DFT results

Q: What does PET-OMAD-S (machine-learned potential) give for cubic ScRhCu4 intermetallic [F-43m]?
A: The average volume per atom is 13 Å³/atom.

Q: What does AM05 give for Zr2Pt2GaSb [I-42d]?
A: The hole eff. mass (directional harmonic avg.) is 0.644 mₑ.

Q: What does PBEsol give for cubic AlScIrPt intermetallic [F-43m]?
A: The lowest Γ-point phonon frequency excluding acoustic modes (imaginary reported as negative) is 106.2 cm⁻¹.

Q: What does r²SCAN give for tetragonal copper mercury aluminum selenide (CuHg2AlSe4) [I-42m] (remark: without LO-TO splitting)?
A: The highest-frequency Γ mode without LO–TO splitting is 335 cm⁻¹.